compound	space group	method	result
tetragonal PbSrZr₂O₆	P4/mmm, #123	DFT-PBEsol	crystal density 6.719 g cm⁻³; mean nearest-neighbor separation 2.236 angstrom; unit-cell parameter a 4.137 angstrom; c 8.279 angstrom; mean distance d_avg of the 6 nearest atoms from the Zr site 2.069 angstrom
hexagonal ScAl₂P₂As	P6̄m2, #187	PBE+D3(BJ)	formation energy -0.33 eV atom⁻¹